Simulation summary

crystal  space group  system  theory  remark  isotropic ¹⁷O HFCC [MHz]  ¹⁷O anisotropic HFCC A_aniso (A∥ = A_iso + 2A_aniso) [MHz]  CQ(¹⁷O) [MHz]  Voronoi spin population of the atom [electrons]
HfO2  Pca21, No. 29  Si incorporated on the Hf sublattice neighboring Si incorporated on the Hf sublattice, charge +1, spin 1/2, about C1 symmetry, nucleus: O with 1 Si at 1.81 Å and 2 Hf at 2.32 to 2.65 Å, with the most spin  PBEsol on HSE06 geometries  a lower, rearranged state exists; the electron may be partly the host's own  -27.8  -89.7  -7.16  0.572